- rock-salt BaS (space group Fm-3m), on the r2SCAN+rVV10 structure: LC-ωPBE calculated VBM–CBM gap 7.93 eV [measured: band gap = 3.8 eV (rock salt, indirect)]